compound	space group	system	theory	remark	formation energy per atom [eV/atom]
TiTaIrCo5	Pmm2	-	DFT-LDA	doubtful: it includes the strain energy of another functional's geometry	-0.40
Rh3Ni3Cu	Cm	-	HSE06 hybrid DFT	doubtful: it includes the strain energy of another functional's geometry	-0.08
ZrMo2Se8	P-3m1	-	MACE-MPA-0 (machine-learned potential)	doubtful: it includes the strain energy of another functional's geometry	-0.28
Mg2Cd3Hg3Se2Te6	P1	-	MACE-MPA-0 (machine-learned potential)	-	-0.49
Sc4GeSe3	Cmmm	-	HSE06 hybrid DFT	-	-1.63
Nb3SeS	Cmcm	-	rev-vdW-DF2	-	-0.74
Os4O5	Cmcm	-	r2SCAN meta-GGA	-	-0.21
Hf4N2O5	I4cm	-	HSE06 hybrid DFT	doubtful: two programs disagree under PBEsol	-3.03
HfNiSi2	Pmn21	-	GGA-PBEsol	-	-0.65
W3N	P6322	-	r2SCAN meta-GGA	-	-0.03
MgHg2ZnTe4	P-4m2	-	r2SCAN+rVV10+SOC	-	-0.46
La2CoGa8	P4/mmm	-	DFT-LDA	doubtful: it includes the strain energy of another functional's geometry	-0.47
NiFe	Pm-3m	-	r2SCAN+rVV10	doubtful: it includes the strain energy of another functional's geometry	0.04
Li2CdSiS4	I-42m	-	r2SCAN meta-GGA	-	-1.14
La2Rh3Cd	R-3m	-	HSE06 hybrid DFT	-	-0.70
TiPdNi2Ge2	P4mm	-	r2SCAN meta-GGA	-	-0.46
Hf2WRu3Si3	Amm2	-	TPSS	doubtful: it includes the strain energy of another functional's geometry	-0.73
LiMnC2O6	R-3	-	GGA-PBEsol	-	-1.62
BeAu2GeO4	I-4	-	r2SCAN meta-GGA	-	-1.12
Li7Ag2	P-31m	-	GGA-PBEsol	-	-0.09
KBeP	P63/mmc	-	revTPSS	-	-0.44
Pt3Cu5	Cmmm	-	GGA-PBEsol	-	-0.12
La4GeAsTe2	P2/m	-	PET-MAD-S 1.6 (machine-learned potential)	-	-1.72
PuRu2	Fd-3m	-	PET-OMat-S (machine-learned potential)	-	-0.17
RuBi2AlO6	R-3	-	r2SCAN meta-GGA	-	-1.63
LaAu2BiS4	P2/m	-	GGA-PBEsol	-	-0.63
Zr3Pb3C4Ge2	Pmm2	-	r2SCAN meta-GGA	doubtful: it includes the strain energy of another functional's geometry	0.62
Zr3RuZn2	I4/mmm	I4/mmm configuration, 56% heteroatomic pairs	MACE-MPA-0 (machine-learned potential)	-	-0.37
CuAgCdGeSe2Te2	P1	-	GGA-PBEsol	-	-0.20
Yb4Sb2O	I4/mmm	-	MACE-MPA-0 (machine-learned potential)	-	-1.76
Ba2AgAuTe2F2	P-4m2	-	rSCAN	doubtful: it includes the strain energy of another functional's geometry	-2.11
SnHgZn2S4	I-42m	-	MACE-MPA-0 (machine-learned potential)	-	-0.42